Computed values

HSE06 run on undercoordinated Si site (one dangling bond, three bonds to O) occupied by P instead of Si near the interface of SiO2 on {0001}-oriented 4H-SiC, 4.6 Å into the amorphous SiO2 from interface 1, the Si face (0001) of 4H-SiC against SiO2 (remark: one site in one model; shallow levels aren't counted) finished: stable charge state across the 4H-SiC band gap = 0.00 e
HSE06 run on C dangling bond with three Si neighbors and an added H atom near the 4H-SiC(0001)/Al2O3 interface, C-face (000-1) 4H-SiC under study at interface 2 with Al2O3, defect depth 1.1 Å in the 4H-SiC (remark: one site in one model; shallow levels aren't counted; a lower structure may be missing) finished: stable charge state across the 4H-SiC band gap = 0.00 e